crystal & symmetry & functional & mean distance from the Zr site to its 6 nearest neighbours [Å] \\
\hline
Zr$_{4}$S$_{7}$Se & No. 6 & PBE+D3(BJ) & 2.573 \\
ZrSi$_{3}$O$_{8}$ & No. 10 & GGA-PBEsol & 2.052 \\
Zr4SSe6Te & Pm & PBE+D3(BJ) & 2.714 \\
Zr$_{3}$SiO$_{8}$ & No. 12 & GGA-PBEsol & 2.094 \\